formula  case  method  maximum restoring force on GeH2 [eV/Å]  Δz(GeH2) at peak force [Å]  polar ejection angle θ of GeH2 at the moment of escape [deg]  surface-parallel component of the GeH2 translational energy at escape [eV]  internal kinetic energy of GeH2 at the moment of escape [eV]  total kinetic energy of the slab atoms at the moment the GeH2 comes clear [eV]
H-terminated Si0.5Ge0.5(100)-(2×1) (one H per dimer atom) after addition of 4.9 HCl per nm²  recoil ejection of GeH2 from the surface, kick along the outward normal to the group GeH2 as a whole, which has 1 Ge-Si and 1 Ge-Ge bonds to the surface and whose Ge lies 3.36 Å below the highest atom, 1.22 nm² cell at 0 K, one trajectory after a recoil of 5.831 eV  r2SCAN molecular dynamics  3.39  0.970  28  0.05  0.08  0.90